Calculated properties

PBE0@PBE gives the (11-20) facet of ordered Rb0.5K0.5Cl [R-3m] (9.0 Å thick film) an ionization potential of 7.19 eV.